IrZnIn2 in P63/mmc / DFT-r2SCAN / N_5d(EF) of Ir in states/(eV·Ir atom) 0.29 / N_3d(EF) of Zn in states/(eV·Zn atom) 0.010 / N_5s(EF) of In in states/(eV·In atom) 0.027 / N_5p(EF) of In in states/(eV·In atom) 0.18
BiAu2Ag in No. 123 / DFT-r2SCAN / worst-axis resistivity scaling figure of merit ρ0 × λ 14.0 ×10⁻¹⁶ Ω m²